According to RPBE, a Sb_{Ir} center in rutile IrO2 (dopant: Sb, 25%) (remark: doubtful: the average over energy may be far from the value at the Fermi level itself, and can even change the other way) has a DOS near EF (about ±0.4 eV) of 0.379 states/eV per atom. At the rSCAN level, As substituting for Si (next to 4 Si and 8 Ti) in Ti4AlSi3 (I4/mmm) (16.7% As) shows a DOS near EF (about ±0.4 eV) of 0.575 states/eV per atom. According to optB86b-vdW, a nanosheet of CIY has a DOS near EF (about ±0.4 eV) of 0.261 states/eV per atom. According to PBEsol, a substitutional vanadium impurity at the molybdenum site in Al6MoTi (C2/m) (1 in every 6 substituted) has a DOS near EF (about ±0.4 eV) of 0.309 states/eV per atom. At the rev-vdW-DF2 level, an As_{Si} center (next to 3 Hf, 4 Pt and 3 Si) in HfPtSi2 (Pmn21) (1 in every 16 substituted) shows a DOS near EF (about ±0.4 eV) of 0.354 states/eV per atom. At the PBEsol level, HfMo2 (Fd-3m) shows a DOS near EF (about ±0.4 eV) of 0.576 states/eV per atom. At the LDA level, an Au_{Pt} center in fluorite-type Ga2Pt (Fm-3m) (1 in every 8 substituted) (remark: doubtful) shows a DOS near EF (about ±0.4 eV) of 0.435 states/eV per atom. At the PBEsol+D3(BJ) level, AsIn2N (P3m1) shows a DOS near EF (about ±0.4 eV) of 0.148 states/eV per atom. At the vdW-DF-cx level, GeHfO8SnW (Imm2) shows a DOS near EF (about ±0.4 eV) of 0.232 states/eV per atom and a formation energy referenced to the Immm phases of HfSn2GeO8 and HfW2GeO8 of -0.799 meV per atom. According to PBE+D3(BJ), a neutral O interstitial in GaB6As (C2) (32-atom cell) (remark: doubtful: the average over energy may be far from the value at the Fermi level itself, and can even change the other way) has a DOS near EF (about ±0.4 eV) of 0.074 states/eV per atom. At the PBE level, Sb substituting for Si (next to 3 Co, 6 Ru and 2 Si) in RuCoSi (P-62m) (1 in 9) shows a DOS near EF (about ±0.4 eV) of 1.069 states/eV per atom, a spin polarisation in the vicinity of the Fermi level of -46.16 %, a total spin magnetic moment of the cell of 15.44 μB and a maximum site-projected spin moment of 1.364 μB. At the LDA level, an As_{Si} center (next to 9 Si, 2 Ti and 3 Zr) in ordered Zr0.5Ti0.5Si2 (F222) (dopant: As, 25%) shows a DOS near EF (about ±0.4 eV) of 0.334 states/eV per atom.